DFT results

- Si0.5Ge0.5(100)-(2×1), with one Cl on each dimer atom, etch step (*Si)SiCl3 → *SiCl + SiCl2(g) (SiCl2 leaving; once the site has reacted with 2 Cl2), at the Si that starts bonded to Cl at 2.05, Cl at 2.05, Cl at 2.06 and Si at 2.46 Å, whose 2.06 Å bond breaks, whose 2.46 Å bond breaks, 1.22 nm² cell: transition-state theory on RPBE//r2SCAN+rVV10 (remark: r2SCAN+rVV10 missed its lab check on barriers; includes the strain of a crowded layer; one random arrangement of the alloy) decadic logarithm of the rate coefficient in s⁻¹ for passage over the barrier at 25 °C 5.6, decadic logarithm of the rate coefficient in s⁻¹ for passage over the barrier at 250 °C 8.8, decadic logarithm of the rate coefficient in s⁻¹ for passage over the barrier at 600 °C 10.6
- Si(110), with one F on each top Si atom, etch step (*Si)SiF3 + Cl(g) → *Si• + SiClF3(g) (Cl• breaking the last Si-Si back bond; once the site has reacted with 2 F2), 1.25 nm² cell: transition-state theory on rev-vdW-DF2//r2SCAN+rVV10 (remark: r2SCAN+rVV10 missed its lab check on barriers; a barrierless path may exist; semilocal DFT tends to lower or remove radicals' barriers) log10 of the rate constant (s⁻¹) from the adsorbed state at 25 °C 10.2, log10 of the rate constant (s⁻¹) from the adsorbed state at 250 °C 11.1
- amorphous SiO2 with 4.1 OH per nm², etch step (*O)Si(OH)3 + H2O(g) + H2O(g) → *OH + H2O(g) + Si(OH)4(g) (H2O breaking the last Si-O back bond, with a second H2O as the proton's relay; once the site has reacted with 2 H2O), at the Si that starts bonded to O at 1.62, O at 1.63, O at 1.63 and O at 1.63 Å, whose 1.63 Å bond breaks, 1.45 nm² cell: transition-state theory on RPBE//r2SCAN+rVV10 (remark: r2SCAN+rVV10 missed its lab check on barriers; one patch of a glass that a learned potential made; one site of one small amorphous model; the saddle may be that of another motion; the surface is metastable, as it has a lower form) log10 of the rate constant in s⁻¹ for reaction from the adsorbed state at 25 °C -25.5, log10 of the rate constant in s⁻¹ for reaction from the adsorbed state at 250 °C -9.7, log10 of the rate constant in s⁻¹ for reaction from the adsorbed state at 600 °C -1.3
- hydroxylated m-HfO2(001) with 7.6 bridging OH per nm², reaction O-H* + O-ZnEt* → (O)2Zn* + C2H6 (later ligand exchange; following O-H* + ZnEt2 → O-ZnEt* + C2H6; the grafted Zn is bonded to two O and one OH of the surface), in-plane supercell area of 1.06 nm²: transition-state theory on RPBE//r2SCAN+rVV10 (remark: r2SCAN+rVV10 missed its lab check on barriers) decadic logarithm of the unimolecular rate constant in s⁻¹ for barrier crossing at 100 °C -9.7, decadic logarithm of the unimolecular rate constant in s⁻¹ for barrier crossing at 200 °C -5.0, decadic logarithm of the unimolecular rate constant in s⁻¹ for barrier crossing at 300 °C -1.9, decadic logarithm of the unimolecular rate constant in s⁻¹ for barrier crossing at 400 °C 0.2
- Si3N4(0001) (beta phase) with surface concentrations of 6.0 × 10¹⁴ F/cm² and 6.0 × 10¹⁴ NH/cm², etch step (*N)SiF3 + Cl(g) → *N• + SiClF3(g) (Cl• breaking the last Si-N back bond, from the Si side; once the site has reacted with 2 HF), surface area of 1.50 nm² per cell: transition-state theory on HSE06-D3(BJ)//r2SCAN+rVV10 (remark: this method missed its lab check on barriers; semilocal DFT tends to lower or remove radicals' barriers) log10 of the rate constant (s⁻¹) from the adsorbed state at 25 °C 0.3, log10 of the rate constant (s⁻¹) from the adsorbed state at 250 °C 5.5, log10 of the rate constant (s⁻¹) from the adsorbed state at 600 °C 8.2
- hydrogen-terminated germanium (110) with one Ge-H bond per top-layer atom, etch step (*Ge)(*GeH)GeCl2 → the surface without it + GeCl2(g) (GeCl2 leaving; once the site has reacted with 1 HCl), simulation cell of 1.36 nm²: transition-state theory on RPBE//r2SCAN+rVV10 (remark: r2SCAN+rVV10 missed its lab check on barriers) decadic logarithm of the rate coefficient in s⁻¹ for passage over the barrier at 25 °C 5.9, decadic logarithm of the rate coefficient in s⁻¹ for passage over the barrier at 250 °C 9.5, decadic logarithm of the rate coefficient in s⁻¹ for passage over the barrier at 600 °C 11.4
- hydroxylated bixbyite Y2O3(111) with 3.1 bridging OH/nm², reaction O-H* + TiCl4 → O-TiCl3* + HCl (first ligand exchange), A = 1.94 nm² per surface cell: transition-state theory on RPBE//r2SCAN+rVV10 (remark: r2SCAN+rVV10 missed its lab check on barriers; a lower path may exist) log10 of the rate constant in s⁻¹ from the adsorbed state at 100 °C 4.8, log10 of the rate constant in s⁻¹ from the adsorbed state at 200 °C 6.4, log10 of the rate constant in s⁻¹ from the adsorbed state at 300 °C 7.5, log10 of the rate constant in s⁻¹ from the adsorbed state at 400 °C 8.3
- amorphous Si2N2O with 1.7 NH2, 3.4 OH and 3.4 NH per nm², etch step (*O)Si(OH)3 + H2O(g) + H2O(g) → *OH + H2O(g) + Si(OH)4(g) (H2O breaking the last Si-O back bond, with a second H2O as the proton's relay; once the site has reacted with 2 H2O), at the Si that starts bonded to O at 1.62, O at 1.62, O at 1.63 and O at 1.63 Å, whose 1.62 Å bond breaks, 1.18 nm² cell: transition-state theory on rev-vdW-DF2//r2SCAN+rVV10 (remark: r2SCAN+rVV10 missed its lab check on barriers; a higher saddle may lie on the way; its edge-sharing tetrahedra may be unusually reactive; one patch of a glass that a learned potential made; one site of one small amorphous model; the products lie above the transition state; the surface is metastable, as it has a lower form) log10 of the rate constant in s⁻¹ for reaction from the adsorbed state at 25 °C -4.7, log10 of the rate constant in s⁻¹ for reaction from the adsorbed state at 250 °C 1.7, log10 of the rate constant in s⁻¹ for reaction from the adsorbed state at 600 °C 5.1
- fluorinated (111) facet of bixbyite In2O3 carrying 3.4 F per square nanometre, ligand transfer F* + Al(CH3)3 → CH3* + AlF(CH3)2, which hands CH3 to a top In atom (originally bonded to 3 O and 3 F; already with 2 CH3 in place of as many F; already 2.7 Å from its original site), surface area of 1.78 nm² per cell: transition-state theory on RPBE//r2SCAN+rVV10 (remark: r2SCAN+rVV10 missed its lab check on barriers; a higher saddle may lie on the way; the reagent may bind far more strongly at the surface's O) log10 of the rate constant (s⁻¹) from the adsorbed state at 150 °C 9.7, log10 of the rate constant (s⁻¹) from the adsorbed state at 250 °C 10.3, log10 of the rate constant (s⁻¹) from the adsorbed state at 350 °C 10.7
- hydroxylated α-Al2O3(0001) surface bearing 15.3 bridging OH per nm², reaction O-H* + SiH2(NMe2)2 → O-SiH2(NMe2)* + HNMe2 (first ligand exchange), in-plane supercell area of 1.37 nm²: transition-state theory on r2SCAN+rVV10 (remark: this method missed its lab check on barriers) log10 of the rate constant (s⁻¹) for reaction from the adsorbed state at 100 °C 5.0, log10 of the rate constant (s⁻¹) for reaction from the adsorbed state at 200 °C 6.5, log10 of the rate constant (s⁻¹) for reaction from the adsorbed state at 300 °C 7.4, log10 of the rate constant (s⁻¹) for reaction from the adsorbed state at 400 °C 8.0
- TiN(111) surface with every next-layer N site occupied by NH, reaction N-TiBr3* + NH3 → N-TiBr2(NH2)* + HBr (co-reactant's ligand exchange; following N-H* + TiBr4 → N-TiBr3* + HBr; the grafted Ti is bonded to one N and two NH of the surface), A = 0.93 nm² per surface cell: transition-state theory on rev-vdW-DF2//r2SCAN+rVV10 (remark: r2SCAN+rVV10 missed its lab check on barriers; a higher saddle may lie on the way; a lower path may exist; the products lie above the transition state) log10 of the rate constant in s⁻¹ from the adsorbed state at 300 °C -1.0, log10 of the rate constant in s⁻¹ from the adsorbed state at 400 °C 1.0
- GaN(000-1):H, reaction SiH2(g) + H* → SiH3* (insertion in a surface bond) at a surface N atom, 0.75 ML H coverage, 1.05 nm² surface cell: transition-state theory on ωB97M-V//r2SCAN+rVV10 (remark: not checked against measurements) log10 of the rate constant in s⁻¹ from the adsorbed state at 700 °C -2.1, log10 of the rate constant in s⁻¹ from the adsorbed state at 900 °C 0.7, log10 of the rate constant in s⁻¹ from the adsorbed state at 1100 °C 2.6
- otherwise H-covered InN(0001), reaction OH* + H* → H2O(g) (recombinative desorption) at two neighbouring top atoms (In-OH and In-H), H on three top atoms in four, 1.30 nm² cell: transition-state theory on RPBE//r2SCAN+rVV10 (remark: r2SCAN+rVV10 missed its lab check on barriers; the surface rearranged as it relaxed) common logarithm of the reaction rate constant over the barrier (s⁻¹) at T = 400 °C 6.5, common logarithm of the reaction rate constant over the barrier (s⁻¹) at T = 550 °C 7.8, common logarithm of the reaction rate constant over the barrier (s⁻¹) at T = 700 °C 8.7
- (010)-oriented β-Ga2O3 with a hydroxylated surface, 5.8 terminal and 5.8 bridge-bonded OH per nm², reaction OH* + NH3 → NH2* + H2O (surface group's replacement), A = 1.37 nm² per surface cell: transition-state theory on HSE06-D3(BJ)//r2SCAN+rVV10 (remark: not checked against measurements; the barrier may be largely the molecule's release from another site; the products lie above the transition state) log10 of the rate constant in s⁻¹ from the adsorbed state at 400 °C 6.0
- GaAs(100)-(2×2), ending in As dimers with one H each, etch step *Ga + *AsH + HCl(g) + H2O(g) → *Ga-Cl + *AsH-H + H2O(g) (HCl splitting its H-Cl bond over Ga and AsH, with H2O as the proton's relay), surface area of 1.28 nm² per cell: transition-state theory on r2SCAN+rVV10 (remark: not checked against measurements) log10 of the rate constant (s⁻¹) from the adsorbed state at 25 °C -3.1, log10 of the rate constant (s⁻¹) from the adsorbed state at 250 °C 2.9, log10 of the rate constant (s⁻¹) from the adsorbed state at 600 °C 6.1
- defective monolayer MoS2 (one top-layer V_S per 16 top S sites), etch step O2(g) → O (on 1 Mo and 1 S) + O (on 3 Mo) (O2 breaking its O-O bond), simulation cell of 1.40 nm²: transition-state theory on r2SCAN+rVV10 (remark: not checked against measurements; a lower path may exist; a spin crossing wasn't calculated) log10 of the rate constant in s⁻¹ for reaction from the adsorbed state at 25 °C -4.0, log10 of the rate constant in s⁻¹ for reaction from the adsorbed state at 250 °C 3.5, log10 of the rate constant in s⁻¹ for reaction from the adsorbed state at 600 °C 7.5
- hydroxylated rutile SnO2(110) with 4.7 terminal and 4.7 bridging OH groups per nm², reaction O-H* + O-SnI3* → (O)2SnI2* + HI (later ligand exchange; following O-H* + SnI4 → O-SnI3* + HI; the grafted Sn is bonded to one O and one OH of the surface), A = 1.29 nm² per surface cell: transition-state theory on HSE06-D3(BJ)//r2SCAN+rVV10 (remark: r2SCAN+rVV10 missed its lab check on barriers; a lower path may exist; sensitive to the slab's thickness; the products lie above the transition state; the saddle may be that of another motion) common logarithm of the reaction rate constant over the barrier (s⁻¹) at T = 100 °C -1.8, common logarithm of the reaction rate constant over the barrier (s⁻¹) at T = 200 °C 1.4, common logarithm of the reaction rate constant over the barrier (s⁻¹) at T = 300 °C 3.5, common logarithm of the reaction rate constant over the barrier (s⁻¹) at T = 400 °C 4.9